Within r2SCAN, Al substituting for Ti at the Σ5 (310)[001] symmetric tilt boundary in rocksalt TiN (energetically preferred site, 0.57 nm² of boundary area per solute atom) is found to have a r_min(Al–N) measured from the solute of 1.97 Å, a net Bader charge of the Al solute of 2.54 e and a V_Voronoi of the Al solute of 8.7 Å3.